RPBE on r²SCAN geometries gives interstitial La in amorphous TiN (initially placed in the largest voids and relaxed, averaged over sites) (remark: the same calculation in r2SCAN missed its lab check; a learned potential made the glass; an estimate, as the glass settled further at some sites; single hops understate the barrier to diffusion) an E_sol at the TS of the minimum-barrier hop (vs. bulk La) of 2.78 eV.